Computed values

When As replacing Ga near the interface between a HfO2 overlayer and GaAs(110) (1.1 Å deep in GaAs, measured from interface 2 (lower (110) face of GaAs against HfO2), 3 As + 1 O neighbours) is calculated with HSE06 (remark: one site in one model; one charge is only metastable; includes a wider rearrangement of the stack; the defect moves or rebonds away from this site; not converged with the cell's size; this method missed its lab check; includes rebonding), the vertical CTL from q = -3 to q = -4 with respect to the GaAs VBM is 1.96 eV, the ionic relaxation energy in charge state -4 after a vertical transition from charge state -3 is 0.51 eV, the vertical CTL from q = -4 to q = -3 with respect to the GaAs VBM is 0.94 eV, the ionic relaxation energy in charge state -3 after a vertical transition from charge state -4 is 0.51 eV and the ΔQ = (Σ m_i ΔR_i²)^½ between charge states -3 and -4 is 5.7 amu^½ Å.